| crystal | theory | result |
|---|---|---|
| MoTe<sub>2</sub> monolayer/TaS<sub>2</sub> | r2SCAN+rVV10 | unrelaxed work of separation W<sub>sep</sub> 0.350 J m-2; interfacial separation d<sub>int</sub> 3.46 Å; contact work function 6.09 eV; change in vacuum level upon adsorption of the 2D material -0.982 eV |
| GaSb(111)A/Ca<sub>2</sub>PI(0001) stack | r2SCAN+rVV10 with HSE06 band edges | valence band offset (film relative to the substrate) 0.583 eV; conduction band offset (film relative to the substrate) -1.13 eV |